At the LDA level, a neutral vacancy on the Ta sublattice (site 2 of 2) in Ta2AlTiC4 in #10 (32-atom supercell, elemental reference states) (remark: doubtful: it includes the strain energy of another functional's geometry) shows a defect formation energy of 7.52 eV.
According to PBEsol, Al8Fe4Eu in #139 has a lattice parameter a of 8.672 Å and a unit cell dimension c of 4.978 Å. In the lab, it shows a = 8.846, c = 5.084 Å (CeMn4Al8 type).
According to PBEsol, the (10-10) surface of Y3Rh2Au3 in P-62m (18.5 Å film) has an E_surf of 1.61 J/m².
According to LDA, a freestanding sheet of RuCuBr6 in #12 (2 ML) (remark: doubtful) has a work function of 6.32 eV.
According to SOGGA, the (101) surface of Sr3Au2Sn in P4/mmm (10.8 Å film) (remark: doubtful: it includes the strain energy of another functional's geometry) has an E_surf of 0.79 J/m².
According to r²SCAN, Pd substituting for Ni in L12 PtNi3 in Pm-3m (1 in 24) has an electronic DOS in a window of about ±0.4 eV centered on the Fermi energy of 1.132 states/eV per atom, a spin polarization ratio near the Fermi energy of -71.35 %, a total magnetic moment per cell of 22.9 μB and a largest atomic spin magnetic moment of 0.921 μB.
According to MGGAC, the (110) surface of WPt4 in I4/m (4.4 Å film) has a work function of 5.29 eV.
According to PBEsol, the (100) face of AGS in #31 (7.8 Å thick) has an E_vac − E_CBM of 4.34 eV.